With ωB97X-D3(BJ), we obtain for gaseous [(CuI)2]⁻ (doublet, rearranged, anion of: copper monoiodide dimer) a least positive Hirshfeld charge on one Cu atom of -0.21 e, a most positive Hirshfeld charge on one Cu atom of 0.09 e, a least positive Hirshfeld charge on one I atom of -0.51 e, a most positive Hirshfeld charge on one I atom of -0.37 e, a lowest Hirshfeld spin population on one Cu atom of 0.08 and a highest Hirshfeld spin population on one Cu atom of 0.80.